formula  symmetry  case  functional  remark  result
3R-niobium disulfide  -  -  GFN1-xTB (tight binding)  doubtful: it relaxed to a cell whose proportions differ from the given one's by over 8%  lowest optical phonon at the zone centre (negative if imaginary) 155.2 cm⁻¹
ordered GaP₀.₆Sb₀.₄  R3m  [11-20] axis strained uniaxially by -0.8%  SevenNet-0 (machine-learned potential)  -  lowest optical phonon at the zone centre (negative if imaginary) 28.27 cm⁻¹
MgCaZn₃Te₅  Imm2  -  r2SCAN  -  lowest optical phonon at the zone centre (negative if imaginary) 20.36 cm⁻¹; mean electronic relative permittivity 6.316; long-wavelength refractive index (mean over directions) 2.513
PtNO₂F₆  Cmmm  under 6 GPa  rVV10  -  lowest optical phonon at the zone centre (negative if imaginary) -57.36 cm⁻¹